First-principles data

Compound, Symmetry, System, Theory, Remark, Formation energy [eV]
H2Ti6O13, C2/m, "neutral vacancy on the titanium sublattice (VTi) (site 3 of 3), relative to the pure elements, supercell of 42 atoms", HSE06, doubtful: two programs disagree under PBEsol, 13.6